| Compound | Space group | Functional | Result |
|---|---|---|---|
| SrGaTaO<sub>5</sub> | C2/c | HSE06 hybrid DFT | calculated smallest direct gap 5.226 eV |
| K2AgAuS2 | C2/m | EV93 | electron band mass 0.46 m_0 |